Task: estimate the PBE+D3(BJ) result for ordered GaTe$_{0.5}$Se$_{0.25}$S$_{0.25}$ [P3m1, #156] (-2.4% uniaxial strain parallel to [11$\bar{2}$0]).
Answer: a 3.890 angstrom, cell length c 32.39 angstrom, calculated density 5.122 g/cm3, ⟨d$_{NN}$⟩ 2.489 angstrom, shortest S nearest-neighbour distance 2.421 angstrom and longest S bond length in the first coordination shell 2.448 angstrom

Q: What does PBE give for Ge3Si3N8 [C2] (+2.25% biaxial strain in the (010) plane)?
A: The volume is 11.0 A^3/atom.

Task: estimate the PBEsol result for alpha-elemental iron.
Answer: bulk modulus 224 GPa
When Fe (Im-3m) is measured, the bulk modulus is 169.8 GPa (293 K, soft iron).

Task: estimate the PBE result for ordered MgPbSe$_{1.5}$Te$_{0.5}$ [P3m1, #156] (remark: without LO-TO splitting).
Answer: ω$_{max}$(Γ) 277 cm-1

Task: estimate the r²SCAN result for Rh2NiCu [Cm] (-0.75% uniaxial strain along [100]).
Answer: average DOS within approximately ±0.2 eV of the Fermi level 1.325 states/eV per atom and average Fermi velocity 2.168 10⁵ m/s

Task: estimate the PBEsol result for anti-Ruddlesden-Popper Sr4Sb2O [I4/mmm].
Answer: volume 29.8 A^3/atom

Task: estimate the HSE06+D3(BJ) result for lithium chloride (LiCl) [P6$_3$mc, #186].
Answer: theoretical E$_g$ 7.40 eV
When LiCl (NaCl structure, Fm-3m) is measured, the band gap is 9.4 eV.

Task: estimate the PBEsol result for ordered PbZr$_{0.5}$Ti$_{0.5}$O$_3$ [P4/mmm, #123] (P = 2.5 GPa).
Answer: hole eff. mass (directional harmonic avg.) 0.426 m_e

Task: estimate the MACE-MPA-0 (machine-learned potential) result for ordered AlP$_{0.25}$As$_{0.5}$Sb$_{0.25}$ [R3m, #160] (-0.5% uniaxial strain parallel to [0001]).
Answer: volume 23.9 A^3/atom

Q: What does PET-OMAD-S (machine-learned potential) give for wurtzite boron nitride (under biaxial strain of +1.5% in the (0001) plane, other dimensions fixed)?
A: The lowest Γ-point phonon frequency excluding acoustic modes (imaginary reported as negative) is 435.2 cm-1.

Task: estimate the rSCAN result for CdSnO$_2$ [P4mm, #99].
Answer: theoretical E$_g$ 0.83 eV

Task: estimate the PBEsol result for ScCuO$_2$ [P3m1, #156].
Answer: electron effective mass 0.47 m_e